r2SCAN+rVV10 predicts that the reaction O-H* + Hf(NEtMe)4 → O-Hf(NEtMe)3* + HNEtMe (Hf(NEtMe)4 = tetrakis(ethylmethylamido)hafnium) at a full inhibitor layer of butylphosphonic acid (bound by BuPO3H2 + OH* → PC4H10O3* + H2O; 3.4 per nm²) on amorphous SiO2 with 4.1 OH per nm² (1.45 nm² cell) (remark: not checked against measurements; from a constrained structure, not a true saddle; one patch of a glass that a learned potential made; the slab has a lower form) has a transition-state level, with the zero of energy at the separated reactants of 4.27 eV and an ETS − EIS, with the adsorbed state as initial state (IS) of 5.23 eV.
rev-vdW-DF2//r2SCAN+rVV10 predicts that the reaction [C4H9S]* + AlMe3 → Me* + [C4H9S]AlMe2* (AlMe3 = trimethylaluminium) at a full inhibitor layer of butanethiol (bound by BuSH → C4H9S* + ½ H2; 5.7 per nm²), less one molecule per cell, on bare Ru(0001) (1.57 nm² cell) (remark: not checked against measurements; the top may be a constrained point on the way into the layer) has a transition-state level, with the zero of energy at the separated reactants of -0.04 eV.